First-principles data

Compound; Case; Method; Remark; Result
hydroxylated α-Al2O3(0001) termination with 15.3 μ-OH/nm²; "Ta atom (in Cl3Ta; bonded to 3 Cl, and to 3 O of the surface) of the adsorbed product of the step O-H* + O-TaCl4* → (O)2TaCl3* + HCl (earlier: TaCl5 binds at O-H and loses Cl as HCl), θ = 0.73 nm⁻²"; r²SCAN+rVV10; the product may have lower forms; "d_min(Ta–Cl) 2.30 angstrom; largest bond length d(Ta–Cl) 2.41 angstrom; length of the shortest bond from tantalum to surface oxygen 1.88 angstrom; maximum Ta–O bond distance to the substrate 2.21 angstrom; z coordinate relative to the highest non-hydrogen atom of the slab without adsorbate 1.4 angstrom"
bare (0001)-oriented cobalt surface; "Ta atom (in Cl4Ta; bonded to 4 Cl, and to 2 Co of the surface) of the adsorbed product of the step TaCl5 → TaCl4* + Cl*, θ = 1.19 nm⁻²"; r²SCAN+rVV10; the product may have lower forms; "d_min(Ta–Cl) 2.38 angstrom; largest bond length d(Ta–Cl) 2.45 angstrom; length of the shortest bond from tantalum to surface cobalt 2.21 angstrom; maximum Ta–Co bond distance to the substrate 3.08 angstrom; z coordinate relative to the highest non-hydrogen atom of the slab without adsorbate 2.0 angstrom"
bare (0001)-oriented β-Si3N4 surface; Ta atom (bonded to 5 Cl, and to N of the surface) of intact adsorbed TaCl5, θ = 0.67 nm⁻²; r²SCAN+rVV10; "the surface is metastable, as it has a lower form; partly dissociated, with a bond stretched by over 18%"; "d_min(Ta–Cl) 2.22 angstrom; largest bond length d(Ta–Cl) 2.85 angstrom; Ta(adsorbate)-N(surface) bond distance 1.96 angstrom; z coordinate relative to the highest non-hydrogen atom of the slab without adsorbate 1.6 angstrom"
bare monoclinic ZrO2(-111); Ta atom (bonded to 5 Cl, and to O of the surface) of intact adsorbed TaCl5, coverage 0.75 per nm²; r²SCAN+rVV10; -; "d_min(Ta–Cl) 2.31 angstrom; largest bond length d(Ta–Cl) 2.48 angstrom; Ta(adsorbate)-O(surface) bond distance 1.88 angstrom; z coordinate relative to the highest non-hydrogen atom of the slab without adsorbate 1.9 angstrom"